DFT results

## Si(111), with one H on each top Si atom, then modified (added H: 5.2 per nm²), recoil ejection of SiH3 from the surface, kick along the outward normal to the group SiH3 as a whole, which has 1 Si-Si bond to the surface and whose Si lies 0.55 Å below the highest atom, 1.15 nm² cell at 0 K, one trajectory after a recoil of 3.931 eV
r2SCAN molecular dynamics results
maximum restoring force on SiH$_{3}$: 2.07 eV/Å
Δz(SiH$_{3}$) at peak force: 0.68 Å
outgoing polar angle θ$_{out}$ of SiH$_{3}$ at the point of escape: 2 °
lateral center-of-mass kinetic energy of SiH$_{3}$ upon detachment from the surface: 0.00 eV
E$_{kin}$ (rot. + vib.) of the outgoing SiH$_{3}$ as it escapes the surface: 0.00 eV
E$_{k}$(slab) when the SiH$_{3}$ gets clear of the surface: 0.29 eV